First-principles data

LaRuSn in C2/m by r2SCAN -> electronic density of states near the Fermi level (within about 0.4 eV) 0.461 states/eV per atom
Ni<sub>2</sub>Zr<sub>3</sub>Ge<sub>4</sub> in C2/m, neutral Ge-site vacancy (V<sub>Ge</sub>) (3-fold site), 27-site supercell, all Δμ = 0 relative to the elemental phases by SevenNet-0 (machine-learned potential) -> E<sub>f</sub> 2.1 eV
HfSi in C2/c by AM05 -> theoretical energy band gap 0.0 eV
RbUAuSe<sub>3</sub> in Cmcm, (110) surface plane, film thickness 7.9 Å by r2SCAN -> net magnetization 0.3 μ_B/atom
orthorhombic CuGeO3 in Pmma, N substituting for O (3-fold site), 1 in 18 by rVV10 (remark: not the ground state) -> net magnetic moment of the simulation cell (spin only) 4.999 μB, maximum atom-resolved spin moment 0.647 μB
Mn4AlC2As in P-6m2, (11-20) surface, 7.3 Å film by HISS -> electronic density of states near the Fermi level (within about 0.2 eV) 0.254 states/eV per atom, spin polarization P close to the Fermi level -0.23 %, maximum atom-resolved spin moment 3.363 μB
Na6MgSn2 in C2/m by r2SCAN+SOC -> electronic density of states near the Fermi level (within about 0.2 eV) 0.055 states/eV per atom
MoNi8 in I4/mmm by r2SCAN -> electronic density of states near the Fermi level (within about 0.4 eV) 1.216 states/eV per atom
MgAg2SiTeS3 in Cm by r2SCAN+D4 (remark: doubtful: it includes the strain energy of another functional's geometry) -> excess enthalpy over a mechanical mixture of I-42m MgAg<sub>2</sub>SiTe<sub>4</sub> and I-42m MgAg<sub>2</sub>SiS<sub>4</sub> 19.81 meV atom⁻¹
Y<sub>4</sub>C<sub>5</sub> in Pbam, C-site Ge (Ge<sub>C</sub>) (site 3 of 3), substituted fraction x = 1/20 by HSE06 -> electronic density of states near the Fermi level (within about 0.4 eV) 0.234 states/eV per atom
InGa<sub>3</sub>Al<sub>4</sub>Se<sub>8</sub> in P3m1, Ga-site Fe (Fe<sub>Ga</sub>) (site 3 of 3), substituted fraction x = 1/9 by rVV10 -> net magnetic moment of the simulation cell (spin only) 3 μB, maximum atom-resolved spin moment 2.687 μB
BaSrSi in Pnma, neutral Sr-on-Ba antisite (Sr<sub>Ba</sub>), 24-site supercell, all Δμ = 0 relative to the elemental phases by HSE06 (remark: doubtful: it includes the strain energy of another functional's geometry) -> E<sub>f</sub> 0.1 eV
(100)-oriented SrCrMn2F8 surface in Cmmm, 10.5 Å thin film by HSEsol (remark: not the ground state) -> net magnetization 1.2 μ_B/atom
L12 PtCu<sub>3</sub>, Pt-site Re (Re<sub>Pt</sub>), substituted fraction x = 1/8 by SG4 -> electronic density of states near the Fermi level (within about 0.4 eV) 0.558 states/eV per atom
Bi3InTe6 in Cmc21, (110) surface, 9.6 Å film by revTPSS -> E<sub>vac</sub> − E<sub>CBM</sub> 4.4 eV
CaZn<sub>4</sub>Al<sub>2</sub> in I4/mmm, Al-site Ga (Ga<sub>Al</sub>), substituted fraction x = 1/8 by HSE06 -> electronic density of states near the Fermi level (within about 0.4 eV) 0.347 states/eV per atom